Computed values

With r2SCAN meta-GGA, we obtain for CoPd5Sb3 in Amm2 a K0 of 144 GPa.
Calculations on La3ScO6 in R-3 with r2SCAN meta-GGA yield a K0 of 130 GPa.
With r2SCAN+rVV10, we obtain for Hg3Cd4Te6I2 in Cm a K0 of 27 GPa.
Calculations on gallium orthotantalate in I41/a with r2SCAN meta-GGA yield a K0 of 251 GPa.
With r2SCAN meta-GGA, we obtain for TlCa3N3 in P4/mmm a K0 of 79 GPa.
Calculations on Cs3Fe3Ru4O16 in P-43m with r2SCAN+U yield a K0 of 37 GPa.
With r2SCAN meta-GGA, we obtain for PtTi4N3 in P-6m2 a K0 of 252 GPa.
With r2SCAN meta-GGA, we obtain for Mn2NbAl in Fm-3m a K0 of 103 GPa.